Simulation summary

When ordered Sn0.25Ge0.75S0.75Te0.25 (space group No. 6) is calculated with DFT (LDA), the electron effective mass is 0.74 m0.
When LiAuH2 (lithium gold hydride) (space group No. 166) is calculated with DFT-PBEsol (remark: doubtful: the gap is so narrow that the bands may be inverted), the electron effective mass is 0.07 m0.